When Cu<sub>3</sub>AlGa<sub>2</sub>O<sub>6</sub> in C2/m, no. 12 is calculated with LDA, the enthalpy of mixing ΔH<sub>mix</sub> from the R-3m end members CuGaO<sub>2</sub> and CuAlO<sub>2</sub> is 5.178 meV per atom.